crystal, symmetry, case, method, remark, result
alpha-Al2O3, -, "silicon replacing aluminum complexed with an oxygen-site vacancy, charge 0, spin 1/2, about C1 symmetry, nucleus: O with 4 Al at 1.83 to 2.02 Å, 4.35 Å from the atom with the most spin", HSE06, this charge is never the stable one, ¹⁷O A_iso -85.6 MHz; electron–nuclear dipolar coupling constant T for ¹⁷O (A∥ = A_iso + 2T) -7.72 MHz; nuclear quadrupole coupling constant of ¹⁷O 2.34 MHz; quadrupole asymmetry parameter 0.49; spin density integrated over the atom's Voronoi cell 0.057 electrons; integrated s spin density inside the atomic PAW sphere 0.009 electrons
InGaZnO4, P2/m, "Sn on Ga's site next to a vacancy of Ga, Ga and Zn ordered in rows, charge -1, spin 1/2, about C1 symmetry, nucleus: O with 3 In at 2.09 to 2.11 Å, 3.17 Å from the atom with the most spin", r2SCAN on HSE06 geometries, this charge is never the stable one; in a test radical the isotropic part was over 25% off the all-electron value, ¹⁷O A_iso -9.88 MHz; electron–nuclear dipolar coupling constant T for ¹⁷O (A∥ = A_iso + 2T) -9.10 MHz
α-quartz SiO2, P3221, "interstitial silicon, charge +3, spin 1/2, about C1 symmetry, nucleus: O with 3 Si at 1.72 to 1.78 Å, 1.78 Å from the atom with the most spin", DD-PBE0 on HSE06 geometries, this charge is never the stable one, ¹⁷O A_iso -59.6 MHz; electron–nuclear dipolar coupling constant T for ¹⁷O (A∥ = A_iso + 2T) -8.46 MHz; nuclear quadrupole coupling constant of ¹⁷O 6.10 MHz; spin density integrated over the atom's Voronoi cell 0.054 electrons
m-ZrO2, -, "nitrogen replacing oxygen, charge 0, spin 1/2, on the O site with 3 Zr at a mean 2.09 Å, about C1 symmetry, nucleus: O with 3 Zr at 2.05 to 2.16 Å, 2.83 Å from the atom with the most spin", HSE06, this charge is never the stable one, ¹⁷O A_iso -8.13 MHz; electron–nuclear dipolar coupling constant T for ¹⁷O (A∥ = A_iso + 2T) -5.01 MHz; nuclear quadrupole coupling constant of ¹⁷O -0.67 MHz; quadrupole asymmetry parameter 0.34; spin density integrated over the atom's Voronoi cell 0.030 electrons; integrated s spin density inside the atomic PAW sphere 0.001 electrons
m-HfO2, -, "aluminum replacing hafnium complexed with an oxygen-site vacancy, charge +2, spin 1/2, on the O site with 3 Hf at a mean 2.08 Å, about C1 symmetry, nucleus: O with 3 Hf at 2.02 to 2.21 Å, 2.56 Å from the atom with the most spin", DD-PBE0 on HSE06 geometries, -, ¹⁷O A_iso -14.9 MHz; electron–nuclear dipolar coupling constant T for ¹⁷O (A∥ = A_iso + 2T) -9.75 MHz; nuclear quadrupole coupling constant of ¹⁷O -1.21 MHz; spin density integrated over the atom's Voronoi cell 0.054 electrons
wurtzite ZnO, -, "nitrogen interstitial, charge +1, spin 1, about Cs symmetry, nucleus: O with 4 Zn at 1.93 to 1.98 Å, 2.95 Å from the atom with the most spin, mean of 2 alike", r2SCAN on HSE06 geometries, in a test radical the isotropic part was over 25% off the all-electron value, ¹⁷O A_iso -6.54 MHz; electron–nuclear dipolar coupling constant T for ¹⁷O (A∥ = A_iso + 2T) -2.65 MHz
β-Ga2O3, C2/m, "N on O's site next to N on O's site, charge +1, spin 1/2, on the O site with 3 Ga at a mean 1.87 Å and the O site with 3 Ga at a mean 1.87 Å, about C2h symmetry, nucleus: O with 4 Ga at 1.87 to 2.08 Å, 2.7 Å from the atom with the most spin, mean of 4 alike", PBEsol on HSE06 geometries, this charge is never the stable one, ¹⁷O A_iso 1.28 MHz; electron–nuclear dipolar coupling constant T for ¹⁷O (A∥ = A_iso + 2T) -4.31 MHz; nuclear quadrupole coupling constant of ¹⁷O -2.30 MHz; spin density integrated over the atom's Voronoi cell 0.024 electrons